Calculated properties

Compound, Symmetry, Case, Method, Remark, Substitution energy [eV]
In2AsSb, P-4m2, "tellurium on the arsenic site, 1 out of 8", PBE+D3(BJ), doubtful: it includes the strain energy of another functional's geometry, 0.13
Ag2InGaTe4, I-4, "cadmium on the gallium site, 1 out of 4", PET-OMat-S (machine-learned potential), -, 0.22
CsK3Br4, Im-3m, "tellurium on the bromine site, 1 out of 16", PET-OMat-S+D3(BJ) (machine-learned potential), -, 3.19
ZnGaAlO4, Imma, "lithium on the zinc site, 1 out of 4", LDA, doubtful: it includes the strain energy of another functional's geometry, 1.20
TaMoSe3Te, P3m1, "antimony on the tellurium site, 1 out of 4", rSCAN, doubtful: it includes the strain energy of another functional's geometry, 0.79
GeSi9, R3m, "phosphorus on the silicon site (site 4 of 9), 1 out of 36", r2SCAN, -, 0.28
CsAlO2, I41/amd, "Ge substituting for Al, under -1% of biaxial strain in the (001) plane, 1 in 8", PET-OMat-S (machine-learned potential), -, 4.29
ZnSiO3, Imm2, "P substituting for O (site 3 of 4), 1 in 30", BLYP, doubtful: it includes the strain energy of another functional's geometry, 5.84
TiCrN2, P4/mmm, "manganese on the chromium site, 1 out of 8", r2SCAN, -, 0.21
MgF2, Imma, "Bi substituting for Mg, 1 in 8", PBE+D4, doubtful: it includes the strain energy of another functional's geometry, 5.65
hexagonal vanadium diboride, -, "iron on the vanadium site, 1 out of 8", PBE, -, 2.26
Ti3MoSi4, Pmmm, "iron on the molybdenum site, (010) biaxial strain ε∥ = -1.5% (ordered-cell indexing), 1 of 4 sublattice sites", MACE-MPA-0 (machine-learned potential), -, 0.23